Calculated properties

crystal & space group & system & method & remark & result \\
\hline
gaseous Rh(NH2)(OAc)2 & - & name: bis(acetato)(amido)rhodium & binary-encounter-Bethe (BEB) theory on Hartree-Fock orbitals with an ωB97M-V threshold & not checked against measurements; its ionization threshold is unsure & rate coefficient for ionization by electron impact (Maxwell–Boltzmann distribution, k_BT_e = 2 eV) 3.2e-16 m³/s \\
(1-102)-oriented α-Al2O3 with a hydroxylated surface (4.1 terminal and 4.1 bridging OH sites/nm²) & - & those unreacted O-H bonds that were held in place (6 per cell) around the step O-H* + SiMe3(NMe2) → O-SiMe3* + HNMe2, simulation cell of 1.2 nm² & finite-field PBEsol & not checked against measurements; each bond is taken as a local mode & ΣI_IR of their stretches (before the step, E ∥ surface normal) 421 km/mol \\
gas-phase formation of Ti(CH3)2F2 and Al(CH3)2F from Ti(CH3)F3 and Al(CH3)3 via ligand exchange & - & - & ωB97M-V//ωB97X-D3(BJ) & not checked against measurements & ΔH_r(T = 298 K) 5.0 kJ/mol; ΔG_rxn (100 °C, 1 bar) -1.2 kJ/mol; ΔG_rxn (200 °C, 1 bar) -3.1 kJ/mol; ΔG_rxn (300 °C, 1 bar) -4.9 kJ/mol; ΔG_rxn (400 °C, 1 bar) -6.8 kJ/mol \\
In on Ru's site in amorphous Ru50Ti50 & - & mean over sites & RPBE on r2SCAN geometries & not checked against measurements; a learned potential made the glass & substitution energy relative to bulk In and bulk Ru 0.81 eV \\
V_O near the interface of m-HfO2 (001) over amorphous SiO2 & - & 0.6 Å into the amorphous SiO2 from interface 1, total charge +2, reaction: H in the O vacancy + H on a nearby anion → the vacancy + H2 & HSE06 & one path at one site in one model; not checked against measurements & E_a,fwd 0.58 eV; E_a,rev 1.28 eV; reaction energy ΔE_r (E_FS − E_IS) -0.71 eV \\
H at an O vacancy near the interface of SiO2 with Si-strained Si0.75Ge0.25(001) & - & within Si0.75Ge0.25, 0.3 Å from interface no. 1 & HSE06 & one site in one model; not checked against measurements & binding energy of H relative to a free H atom (positive if bound), charge state 0 before and after binding 1.67 eV; H BE w.r.t. isolated atom (Fermi level at Si0.75Ge0.25 VB maximum, positive = bound) 2.24 eV; binding energy relative to an isolated H atom with the Fermi level at midgap of Si0.75Ge0.25 (positive = bound) 1.78 eV; E_b vs. free H atom (E_F = E_c of Si0.75Ge0.25, > 0 if bound) 1.93 eV \\
hexagonal La2O3 & - & Hf-O pair (Hf_La–O_i), charge -1, atom: O with 1 Hf at 1.95 Å, 1 O at 2.42 Å and 3 La at 2.52 to 2.53 Å, part of the defect & PBEsol ΔSCF on r2SCAN geometries & such values missed their lab check & O 1s core-level binding energy shift relative to the average over O sites in the perfect crystal -0.42 eV \\
wurtzite AlN & P63mc & B on Al's site next to Zr on Al's site, charge 0, spin 1/2, about C1 symmetry & r2SCAN on HSE06 geometries & - & sum of Al atomic spin populations 0.18 electrons; sum of B atomic spin populations 0.02 electrons; sum of N atomic spin populations 0.25 electrons; sum of Zr atomic spin populations 0.54 electrons \\
cubic W & No. 229 & germanium atoms randomly occupying tungsten lattice sites, defect-to-lattice-site ratio 3.0:100 & PBEsol & - & mass density 19.3 g/cm^3; ΔV/V_0 vs. the defect-free crystal with equal site count (uncertainty ≥ 0.5 percentage points) -0.2 % \\
one Mn adatom on the Cu(100) surface biaxially compressed by 3% & - & - & transition-state theory on RPBE with r2SCAN+rVV10's prefactor & not checked against measurements & per-path rate constant for hopping in the lowest-barrier direction at 25 °C 1.4e+06 s⁻¹; per-path rate constant for hopping in the lowest-barrier direction at 100 °C 2.6e+07 s⁻¹; per-path rate constant for hopping in the lowest-barrier direction at 250 °C 7.5e+08 s⁻¹; per-path rate constant for hopping in the lowest-barrier direction at 400 °C 4.8e+09 s⁻¹ \\
amorphous InGaZnO4 (cooled at 3 K/ps) & - & O atom (bonded to 1 In, 1 Ga and 2 Zn; 2.80 Å from the defect) at an O vacancy with one H 2.2 Å away (charge -1; as H on metal; the missing O was bonded to 1 In, 1 Ga and 2 Zn; the metals nearest to the vacant site are Ga at 1.7 Å, Zn at 1.8 Å, Zn at 2.3 Å, In at 2.4 Å and Zn at 2.9 Å) & r2SCAN & not checked against measurements; a learned potential made the glass; metals trap two of the electrons, and in HSE06 such forms are almost never as stable as charge +1; without the cell's charged background, about 0.2 eV higher per unit of positive charge; with the core hole its sign may differ & O 1s XPS binding energy shift (initial-state approximation) referenced to the mean of all O sites in the defect-free film 0.54 eV; change in the atom's initial-state O 1s binding energy on introducing the defect 0.23 eV \\
cubic TiC & No. 225 & vacancy-assisted Ir migration, occupying the C lattice site, associated with a missing C atom & r2SCAN & - & net Bader charge of the Ir atom in the transition state -0.72 e; magnetic moment of Ir at the transition state 0 μ_B; relaxation volume at the saddle point 21.0 Å3; nearest iridium-carbon distance at the transition state 2.03 Å; nearest iridium-titanium distance at the transition state 2.24 Å \\
amorphous indium gallium zinc oxide with an atomic ratio of In:Ga:Zn = 2:3:1 & - & O atom (neighbours Zn at 1.91 Å (which has 4 O), In at 2.09 Å (5 O), In at 2.11 Å (5 O); 2.46 Å from the defect) at an O vacancy (charge 0; the missing O was bonded to 2 In and 1 Ga; nearest metals Ga at 1.5 Å, In at 1.7 Å, In at 2.5 Å, Ga at 2.8 Å and Zn at 3.1 Å), 1 eV line broadening, absolute energy scale set by the measured peak of ZnO & r2SCAN with half a core hole & such values missed their lab check; a learned potential made the glass & O K-edge absorption threshold (taken at a cross-section of 0.25 Mb) 531.43 eV; O K-edge XAS intensity-weighted average energy (IWAE, 528–548 eV) 538.38 eV; photon energy of the 1st of 5 absorption maxima at the oxygen K edge 533.6 eV; position of the 2nd of 5 oxygen K-edge absorption peaks 537.0 eV; E_peak (O K-edge absorption, peak 3 of 5) 539.4 eV; X-ray absorption peak energy E_p (O K edge, 4th of 5 peaks) 544.3 eV \\
an extra F atom in amorphous Ru70Ta30 & - & in one cell, at the highest saddle of the easiest endless path, with nearby atoms Ta 2.04, Ta 2.06, Ru 2.24 Å away, without zero-point energy & PBEsol on rescaled r2SCAN geometries & not checked against measurements; the glass itself settled at a site, which makes this unsure; a most stable site has a host atom moved to another place, and a lower one may have been missed; for H in metallic glasses such barriers are mostly above the measured ones; a learned potential made the glass & activation energy of the diffusion coefficient 2.01 eV \\
bare Ge(100) surface with buckled (asymmetric) dimers ordered p(2×2) & - & reaction Ti(NMe2)3* → Ti(NMe2)2* + NMe2* (further dissociation; following Ti(NMe2)4 → Ti(NMe2)3* + NMe2*; the grafted Ti is bonded to one Ge of the surface), surface supercell of 1.28 nm² & transition-state theory on rev-vdW-DF2//r2SCAN+rVV10 & not checked against measurements; the reference surface isn't in its lowest form & common logarithm of the reaction rate constant over the barrier (s⁻¹) at T = 100 °C -23.1; common logarithm of the reaction rate constant over the barrier (s⁻¹) at T = 200 °C -15.5; common logarithm of the reaction rate constant over the barrier (s⁻¹) at T = 300 °C -10.5; common logarithm of the reaction rate constant over the barrier (s⁻¹) at T = 400 °C -7.0 \\
amorphous In-Ga oxide (In:Ga = 1:2) & - & O atom (bonded to 1 In and 2 Ga at 1.83 to 2.36 Å), defect-free, quenched sample 3 & HSE06 on r2SCAN geometries & such values missed their lab check; a learned potential made the glass & oxygen-17 quadrupolar coupling C_Q 5.40 MHz \\
reaction Rh(acac)(cod)* → Rh(cod)* + acac* on Rh(111) precovered with 5.7 CO per nm² & - & 1.57 nm² cell, acac: acetylacetonate, cod: 1,5-cyclooctadiene & harmonic transition-state theory on r2SCAN+rVV10//rev-vdW-DF2 & the same calculation in rev-vdW-DF2 missed its lab check on clean surfaces' barriers; DFT didn't follow the whole path; the slab's lower magnetic state isn't used; may be too fast, as any rise to the separated fragments isn't counted & log10 of the rate constant of the forward reaction in s⁻¹ at 200 °C 8.5; log10 of the rate constant of the forward reaction in s⁻¹ at 300 °C 9.6; log10 of the rate constant of the forward reaction in s⁻¹ at 400 °C 10.4; common logarithm of the reaction probability per surface collision from the gas phase at 300 °C, layer blocking not included 0.0 \\
In-Ga-O in the amorphous phase (In:Ga at. ratio 1:5) & - & Ga atom (bonded to 4 O; 3.64 Å from the defect) at an O vacancy holding one H (charge +1; as H on metal; the missing O was bonded to 1 In and 2 Ga; nearest metals Ga at 1.6 Å, Ga at 2.0 Å, In at 2.5 Å, Ga at 3.3 Å and Ga at 3.6 Å) & LAK on r2SCAN geometries & such values missed their lab check; a learned potential made the glass; the sign means little, as η is near 1 & C_Q(⁷¹Ga) -11.0 MHz \\
amorphous indium gallium zinc oxide with an atomic ratio of In:Ga:Zn = 5:1:6 & - & Zn atom (bonded to 4 O and 1 H; to 4 O without the defect; 1.77 Å from the defect) at two interstitial H from a split H2 (charge 0; as one H on metal and a hydroxyl; the metals nearest to either H are Zn at 1.7 Å, Zn at 1.8 Å, In at 2.7 Å, Zn at 2.7 Å and Zn at 2.7 Å) & HSE06 on r2SCAN geometries & such values missed their lab check; a learned potential made the glass; the sign means little, as η is near 1 & C_Q (e²qQ/h) of ⁶⁷Zn 7.2 MHz \\
ferroelectric orthorhombic ZrO2 & - & Ce at the Zr position (Ce_Zr) & r2SCAN with HSE06 band edges & a further charge may be stable; not checked against measurements & most positive stable charge 0.00 e \\
one HF molecule on free-standing monolayer h-BN with a triangular 16-atom hole (ten B and six N) whose 12 rim atoms are replaced by O & - & the relaxed defect's two sides differ, and one is called the upper, in its physisorption well on the upper side & HSE06-D3(BJ) on r2SCAN+rVV10 geometries & - & calculated occupied–unoccupied gap at the Brillouin-zone centre (112-atom periodic sheet) 6.08 eV \\
clean Si-Co-Si trilayer-terminated CoSi2(111) & - & Cl atom (in Cl3Ta; bonded to Ta, and to Si of the surface) of reacted TaCl5 (split into Cl3Ta (on Co and Si), Cl (on Si) and Cl (on Co and Si)), surface coverage 0.91 nm⁻² & r2SCAN ΔSCF on r2SCAN+rVV10 geometries & not checked against measurements; other products may be lower & ΔE_B(Cl 2p3/2) + Φ(adsorbate-free surface), relative to the average over 5 Cl bonded to Ta in gaseous TaCl5 -2.05 eV; initial-state part of the Cl 2p3/2 shift (relative to Cl bonded to Ta in gaseous TaCl5, a mean over 5 such atoms, after adding the adsorbate-free surface's work function) 0.31 eV; final-state (screening) part of the Cl 2p3/2 shift (relative to Cl bonded to Ta in gaseous TaCl5, a mean over 5 such atoms, after adding the adsorbate-free surface's work function) -2.36 eV \\
cubic Mo3Al & No. 223 & vacancy-assisted Re migration, substitutional on the Mo site, paired with a Mo vacancy, chemical potentials limited by the elemental phases or spontaneous vacancy formation, competing compounds neglected & RPBE on r2SCAN geometries & the same calculation in r2SCAN missed its lab check; an upper bound; diffusion in real samples may be far faster & diffusion activation energy at the equilibrium vacancy concentration under Mo-rich conditions 6.19 eV; diffusion activation energy at the equilibrium vacancy concentration under Al-rich conditions 5.89 eV \\
additional rhodium atom in the amorphous La2O3 matrix & - & q = +1 e, averaged over the simulation cells & r2SCAN & a learned potential made the glass & Rh Bader charge, initial configuration of migration 0.43 e; initial-state total magnetic moment for migration 0.0 μ_B; Rh nearest-neighbor distance before migration 2.06 Å; strain energy of the glass in the initial state of migration -0.08 eV \\
N_O point defect close to the interface of amorphous Al2O3 on amorphous InGaZnO4 & - & z = 2.7 Å into a-InGaZnO4 (z = 0 at interface 2), bonding neighbors: 1 Ga, 2 In, 1 Zn & TASK & one site in one model; a metastable level in HSE06; the defect moves or rebonds away from this site; a nearby site is lower; a lower state of another sort isn't counted; includes a wider rearrangement of the stack; not converged with the cell's size; an unsure charge correction; the same calculation in HSE06 missed its lab check & trap energy E_T − E_V for the +4/+3 transition, with respect to the a-InGaZnO4 valence band 1.13 eV \\
hydroxylated (-111) surface of monoclinic HfO2 with 2.3 terminal OH/nm² and 2.3 bridging OH/nm² & - & band of the rock of CH2 bonded to C and Si (mixed with the rock of CH2 bonded to two C; the lower in wavenumber of 2 such; one mode per cell) at the reacting site after the step O-H* + Si(nPr)Cl3 → O-Si(nPr)Cl2* + HCl, simulation cell of 1.3 nm² & rev-vdW-DF2 & not checked against measurements; the product may have lower forms & infrared intensity per cell for polarization perpendicular to the surface 16 km/mol \\
cubic diamond (Fd-3m) with 0.781% substitution of C by Ga (dopant density 1.4×10²¹ cm⁻³) & - & regularly spaced neutral dopants, constrained to the pristine r2SCAN cell, no SO coupling & HSE06 on r2SCAN geometries & not checked against measurements; unreliable, as the coarse k-mesh may polarize the carriers falsely; its carriers are neither clearly free nor bound & E_c(minority spin) − E_c(majority spin) 0.009 eV \\
thermal ALD of Al3Ti on Al-terminated Al3Ti(110) from Ti(N(CH3)2)4, then AlH3(N(CH3)3) & - & doses: 10 Pa for 2 s then 100 Pa for 10 s, with 5 s purges & a mean-field microkinetic model on rev-vdW-DF2 (worse than guessing on published processes) & this model missed its lab check; the model has no sink for the precursor's carbon, so any that stays limits growth; saturation is unsure, as dense layers rebuild the surface; the cycles deposit an excess of the co-reactant's metal, with solid AlN favoured; the co-reactant alone keeps depositing its own metal; the cycles swing, perhaps falsely, and their mean is taken & net growth per cycle (GPC) of Al at 400 °C 6400 atoms/nm² \\
gaseous SiClI3 & - & name: chlorotriiodosilane & binary-encounter-Bethe (BEB) theory on G0W0 levels//ωB97X-D3(BJ) & this method missed its lab check & peak total electron-impact ionisation cross-section 22.6 Å² \\
single Au adatom on clean NiAl(110) & - & - & RPBE & the same calculation in r2SCAN+rVV10 missed its lab check on barriers & lowest hopping diffusion barrier 0.236 eV \\
amorphous In2O3 & - & O atom (bonded to 4 In; 2.81 Å from the defect) at an O vacancy (charge +2; the missing O was bonded to 4 In; nearest metals In at 2.1 Å, In at 2.1 Å, In at 2.6 Å, In at 3.0 Å and In at 3.5 Å) & HSE06 on r2SCAN geometries & such values missed their lab check; a learned potential made the glass & oxygen-17 quadrupolar coupling C_Q 2.25 MHz \\
rutile-phase GeO2 (space group P42/mnm) with 2.08% of the Ge atoms replaced by Sb (7.5×10²⁰ cm⁻³) & - & regularly spaced neutral dopants, constrained to the pristine r2SCAN cell, no SO coupling & LAK on r2SCAN geometries & not checked against measurements & Fermi velocity relative to that of the undoped band, corrected for supercell zone folding 0.99; spectral weight of the unfolded band at the Fermi surface 95 %; Sb character of the band at the Fermi surface 5.0 %; pre-doping band weight on the replaced atom at E_F 1.2 % \\